Computed values

rev-vdW-DF2 run on InAlSeTe (space group P3m1, no. 156), +1.6% biaxial strain in the (0001) plane finished: strain component in the direction normal to (0001) = -0.986 %
GGA-PBE run on BiFe2AlO6 (space group R3, no. 146), -1.5% biaxial strain in the (0001) plane finished: strain component in the direction normal to (0001) = 1.621 %
PBE+D3(BJ) run on Al2SeS (space group P-6m2, no. 187), -3.6% biaxial strain in the (0001) plane finished: strain component in the direction normal to (0001) = 1.736 %
GGA-PBE run on Zr2CN (space group R-3m, no. 166), +1% biaxial strain in the (0001) plane finished: strain component in the direction normal to (0001) = -0.594 %
GGA-PBEsol run on CrMoN2 (space group P63/mmc), +2.4% biaxial strain in the (0001) plane finished: strain component in the direction normal to (0001) = -1.273 %
rev-vdW-DF2 run on MnBi2Te4 (space group R-3m), -1.5% biaxial strain in the (0001) plane finished: strain component in the direction normal to (0001) = 1.578 %
GGA-PBE run on δ-MoN (space group P63mc, no. 186), -1% biaxial strain in the (0001) plane finished: strain component in the direction normal to (0001) = 0.591 %
GGA-PBE run on YScB2O6 (space group R-3), +3% biaxial strain in the (0001) plane finished: strain component in the direction normal to (0001) = -3.307 %
GGA-PBE run on Ta4MnS8 (space group P63/mmc, no. 194), +2.4% biaxial strain in the (0001) plane finished: strain component in the direction normal to (0001) = -0.954 %
GGA-PBE run on MgS (space group P3m1), +2% biaxial strain in the (0001) plane finished: strain component in the direction normal to (0001) = -1.583 %
PBE+D3(BJ) run on Zn2NCl (space group R3m), +2% biaxial strain in the (0001) plane finished: strain component in the direction normal to (0001) = -1.120 %
r²SCAN run on Zn3SeTe2 (space group P3m1, no. 156), +1% biaxial strain in the (0001) plane finished: strain component in the direction normal to (0001) = -0.530 %
GGA-PBE run on Pt4Pd (space group R-3m), -0.8% biaxial strain in the (0001) plane finished: strain component in the direction normal to (0001) = 0.914 %
GGA-PBEsol run on SnGe7 (space group P3m1), +3% biaxial strain in the (0001) plane finished: strain component in the direction normal to (0001) = -1.072 %
rev-vdW-DF2 run on SnPt2Sb2Te6 (space group R3m), -3% biaxial strain in the (0001) plane finished: strain component in the direction normal to (0001) = 4.198 %
GGA-PBEsol run on Ba2TiVS6 (space group P-3m1), +2.25% biaxial strain in the (0001) plane finished: strain component in the direction normal to (0001) = -0.730 %
GGA-PBE run on LaAgO2 (space group P-6m2, no. 187), -3% biaxial strain in the (0001) plane finished: strain component in the direction normal to (0001) = 2.154 %
PBE+D3(BJ) run on WMo3S4Se4 (space group P3m1, no. 156), -2.4% biaxial strain in the (0001) plane finished: strain component in the direction normal to (0001) = 0.917 %
GGA-PBE run on TaNbV3Mn (space group R3m, no. 160), +2% biaxial strain in the (0001) plane finished: strain component in the direction normal to (0001) = -2.032 %
PBE+D3(BJ) run on Ga4TeSe2S (space group R3m), -2.4% biaxial strain in the (0001) plane finished: strain component in the direction normal to (0001) = 1.564 %
GGA-PBEsol run on NaBiS2 (space group R-3m, no. 166), -0.8% biaxial strain in the (0001) plane finished: strain component in the direction normal to (0001) = 0.696 %
GGA-PBEsol run on RbLaAsCl (space group R3m, no. 160), +1% biaxial strain in the (0001) plane finished: strain component in the direction normal to (0001) = -0.898 %
GGA-PBE run on Ba3SrNb2O9 (space group P-3m1, no. 164), +1.5% biaxial strain in the (0001) plane finished: strain component in the direction normal to (0001) = -1.700 %
GGA-PBEsol run on ReRu (space group P3m1, no. 156), -3% biaxial strain in the (0001) plane finished: strain component in the direction normal to (0001) = 1.798 %
r²SCAN run on AgCu2Sn (space group P-6m2), +0.8% biaxial strain in the (0001) plane finished: strain component in the direction normal to (0001) = -0.710 %
GGA-PBEsol run on SnGe3 (space group P-3m1), +0.8% biaxial strain in the (0001) plane finished: strain component in the direction normal to (0001) = -0.289 %
rev-vdW-DF2 run on TaWSe2Te2 (space group P3m1, no. 156), +2% biaxial strain in the (0001) plane finished: strain component in the direction normal to (0001) = -0.836 %
GGA-PBE run on CaBi2SnO6 (space group R-3, no. 148), -0.75% biaxial strain in the (0001) plane finished: strain component in the direction normal to (0001) = 0.331 %
GGA-PBE run on ScIn2GaN4 (space group P3m1, no. 156), -2.4% biaxial strain in the (0001) plane finished: strain component in the direction normal to (0001) = 1.761 %
r2SCAN+D3(BJ) run on TiMo3S8 (space group P-6m2), -1% biaxial strain in the (0001) plane finished: strain component in the direction normal to (0001) = 0.380 %
GGA-PBE run on WMoAl10 (space group P312), +1% biaxial strain in the (0001) plane finished: strain component in the direction normal to (0001) = -0.423 %
PBE+D3(BJ) run on WMoS2Se2 (space group P-6m2, no. 187), -1.5% biaxial strain in the (0001) plane finished: strain component in the direction normal to (0001) = 0.544 %